{"formula": "tetragonal Sc2Rh4Cu2B", "sg": "No. 139", "xc": "r²SCAN", "a-axis length [Å]": 5.715, "cell length c [Å]": 7.492, "ρ [g cm⁻³]": 8.678, "average nearest-neighbor distance [Å]": 2.196}
{"formula": "cubic Rb2InBiI6", "sg": "No. 225", "xc": "M06-2X", "theoretical lowest direct band-gap energy E_dir [eV]": 2.732, "median photon energy of the optical transitions [eV]": 5.460}
{"formula": "trigonal TiCuB", "sg": "No. 164", "xc": "AM05", "average DOS within approximately ±0.2 eV of the Fermi level [states/eV per atom]": 0.495}
{"formula": "tetragonal Co4Pd5In", "sg": "No. 123", "xc": "PBEsol+DMFT", "largest paramagnetic-state d-shell local moment at long times [μB]": 1.870, "instantaneous d-shell moment (maximum over sites) [μB]": 1.979}